Computed values

[DFT-HSE06] wurtzite AlN, Os at the Al position (Os(Al)), charge -2, spin 3/2, about C3v symmetry, nucleus: N with 4 Al at 1.87 to 1.91 Å, 3.51 Å from the atom with the most spin, mean of 6 alike: ¹⁴N isotropic hyperfine coupling constant = 1.54 MHz, nitrogen-14 anisotropic hyperfine parameter (A∥ − a)/2 = 0.29 MHz, e²Qq/h (¹⁴N) = -0.09 MHz, spin density integrated over the atom's Voronoi cell = 0.020 electrons, l = 0 projected spin population in the atom's PAW sphere = 0.002 electrons, p contribution to the site's PAW-sphere spin magnetisation = 0.008 electrons